Computed values

With PBEsol+SOC, we obtain for Li2MgZnN2 (R3m, rhombohedral) a directionally averaged hole effective mass (harmonic mean) of 0.464 m_0.
With optPBE-vdW, we obtain for Ge4SnSe2Te3 (R-3m, rhombohedral) (remark: doubtful) a directionally averaged hole effective mass (harmonic mean) of 0.052 m_0.
Calculations on LiAl2NbO6 (R3, rhombohedral) with GGA-PBEsol yield a directionally averaged hole effective mass (harmonic mean) of 2.300 m_0, a Hill shear modulus of 84.72 GPa, an E_Hill of 217.4 GPa, an elastic constant C11 of 319.3 GPa and an elastic constant C12 of 145.4 GPa.
With GGA-PBEsol, we obtain for In6WO12 (R-3) (+3.6% uniaxial strain along [0001]) a directionally averaged hole effective mass (harmonic mean) of 6.900 m_0, an energy relative to the unstrained structure of 8.448 meV per atom and a uniaxial stress (+ tensile, − compressive) of 6.040 GPa.
Calculations on AsN9 (R-3, rhombohedral) with r²SCAN+D3(BJ) yield a directionally averaged hole effective mass (harmonic mean) of 3.208 m_0.
Calculations on KNiO6I (P312, trigonal) with SCAN (remark: doubtful) yield a directionally averaged hole effective mass (harmonic mean) of 4.748 m_0.
Calculations on MgZn6S7 (R3m) with r²SCAN yield a directionally averaged hole effective mass (harmonic mean) of 0.561 m_0.
With vdW-DF-cx, we obtain for GeCO4 (I-4, tetragonal) (remark: doubtful) a directionally averaged hole effective mass (harmonic mean) of 2.696 m_0.
With GGA-PBEsol, we obtain for Bi2TaAsO8 (P2/c, monoclinic) a directionally averaged hole effective mass (harmonic mean) of 0.976 m_0.
With r²SCAN, we obtain for NiHgC6N6 (Fm-3m, cubic) a directionally averaged hole effective mass (harmonic mean) of 1.043 m_0, a Hill shear modulus of 6.43 GPa, an E_Hill of 18.45 GPa, an elastic constant C11 of 64.08 GPa and an elastic constant C12 of 39.22 GPa.
With rev-vdW-DF2, we obtain for ZrPtS4 (P2/m) a directionally averaged hole effective mass (harmonic mean) of 0.569 m_0.
Calculations on B3 beryllium telluride ([110] axis strained uniaxially by -2.4%) with GLLB-SC yield a directionally averaged hole effective mass (harmonic mean) of 0.296 m_0.
Calculations on In4SnTe4 (Pa-3, cubic) with r²SCAN+D3(BJ)-ATM yield a directionally averaged hole effective mass (harmonic mean) of 0.285 m_0.
With r²SCAN, we obtain for Be2CdSe3 (Cc, monoclinic) a directionally averaged hole effective mass (harmonic mean) of 0.458 m_0.
With HSE, we obtain for WSeBr2I2 (P1, triclinic) (remark: doubtful) a directionally averaged hole effective mass (harmonic mean) of 1.348 m_0.
With GGA-PBEsol, we obtain for Ba2PbSn2O7 (I4/mmm, tetragonal) (at 10 GPa) a directionally averaged hole effective mass (harmonic mean) of 1.794 m_0.
With GGA-PBEsol, we obtain for HfZr2SiC4 (P3m1) (at 2.5 GPa) a directionally averaged hole effective mass (harmonic mean) of 1.159 m_0.
Calculations on BiNS2F6 (Cmmm, orthorhombic) with HLE17 (remark: doubtful) yield a directionally averaged hole effective mass (harmonic mean) of 6.512 m_0.
Calculations on Ga2TeS (R3m) (-2% uniaxial strain along [1-100]) with HSE06+D3 (remark: doubtful) yield a directionally averaged hole effective mass (harmonic mean) of 0.263 m_0.
Calculations on AgHgPS4 (I-4, tetragonal) (fixed NaHgPS4 cell) with r²SCAN (remark: doubtful) yield a directionally averaged hole effective mass (harmonic mean) of 0.904 m_0.
With r²SCAN, we obtain for BaCdTiSe4 (P2_1/m, monoclinic) a directionally averaged hole effective mass (harmonic mean) of 1.111 m_0.
Calculations on BSb (boron antimonide) (P4_2/mnm, tetragonal) (+1.2% shear deformation between [110] and [001]) with TASK yield a directionally averaged hole effective mass (harmonic mean) of 0.236 m_0.
With mBJ, we obtain for hexagonal yttria (P-3m1, trigonal) a directionally averaged hole effective mass (harmonic mean) of 1.191 m_0.
Calculations on Pb2Zn5S4Se3 (R3m) with r²SCAN yield a directionally averaged hole effective mass (harmonic mean) of 0.416 m_0.